First-principles data

Crystal, Symmetry, Case, Method, Remark, Electron effective mass m* [m₀]
triclinic C₄H₆Cl₁₀Si₄, P1̄, at 8 GPa, rVV10, -, 1.01
monoclinic ordered Al₀.₅Ga₀.₅Se, Cm, -, r²SCAN+D3(BJ), doubtful, 0.44
tetragonal Al₅PAs₂Sb₂, I4̄m2, -, GGA-PBEsol, -, 0.17
trigonal TiSn₃S₈, P3m1, -, MVS, doubtful, 0.51
orthorhombic CsMg₃ZnBiAs₂, Pmm2, -, GGA-PBEsol, -, 0.33
orthorhombic Mg₂Pb₃S₄Se, Imm2, -, LDA, -, 0.98
tetragonal carbon bisulfide, P4₂/mnm, -, LDA, doubtful, 0.97
tetragonal CdHfN₂, I4₁/amd, -, GLLB-SC, -, 0.22
monoclinic PS₃F, Pc, (100) in-plane biaxial strain of +2.4%, LDA, -, 1.70
triclinic C₅₄H₅₈Ge₂, P1̄, -, LDA, -, 1.50
rhombohedral Pb₂HgZnS₄, R3m, -, GGA-PBEsol, -, 0.58
trigonal Mg₂PbCl₆, P3̄1m, (0001) in-plane biaxial strain of +3%, TM, -, 0.90